Simulation summary

Hf3Co2Si3 (space group No. 63), (001) surface
functional: RPA, on RPBE's structures
adsorption energy of CO in the RPA: -1.67 eV

Ba2Sn3Sb6 (space group No. 62), (001) surface
functional: r²SCAN
remark: on (001), next to Sb and Sn
energy of H2's fragments side by side in r2SCAN: 0.29 eV

Ni3PtSb8 (space group No. 10)
functional: r²SCAN
density: 8.52 g/cm³
energy above competing phases: 7 meV/atom
cohesive energy: 3.60 eV/atom
states at Fermi level: 0.40 per eV per atom

Ti2VO5 (space group Cc)
functional: r2SCANh
calculated band gap: 1.0 eV

Fe3Ir13 (space group Amm2), (111) surface
functional: r²SCAN
adsorption energy of whole H2O in r2SCAN: -0.62 eV

BeP2 (space group C2/c)
functional: r2SCAN+rVV10
energy of formation: -0.4 eV per atom

Ag2GeSeS2 (space group No. 9)
functional: r2SCAN+rVV10
volume: 23 Å³ per atom

Np3Ni8Zn (space group No. 166)
functional: r²SCAN
volume: 14 Å³ per atom

Ca23Ge4AsO32 (space group No. 1)
functional: HSE06
density: 3.57 g/cm³
energy above competing phases: 122 meV/atom

HfZr7N8 (space group No. 225)
functional: r²SCAN
volume: 12 Å³ per atom

DyMgIn (space group No. 189)
functional: r²SCAN
volume: 25 Å³ per atom

Zn2Sn2As3N (space group C2)
functional: HSEsol
calculated band gap: 0.3 eV